MS-PBEl run on BaCa₂P₂ [P-3m1, #164] finished: volume = 32 Å³/atom
r2SCAN+D3(BJ)-ATM run on K₃Tl₂InO₆ [C2/m, #12] finished: volume = 15 Å³/atom
DFT (r2SCAN) run on Ba₄H₄At₃Cl [I4mm, #107] finished: volume = 30 Å³/atom
mBEEF run on Ga3NPSb [P3m1] finished: volume = 20 Å³/atom
PET-OMAD-S (machine-learned potential) run on Nb₆CN₂ [P312, #149] finished: volume = 13 Å³/atom
DFT (r2SCAN) run on V₂RhC [P6₃/mmc, #194] finished: volume = 11 Å³/atom
DFT (r2SCAN) run on Pt₆AlGe [I-42m, #121] finished: volume = 15 Å³/atom
DFT-LDA run on Ta₂SiC [R-3m, #166] finished: volume = 14 Å³/atom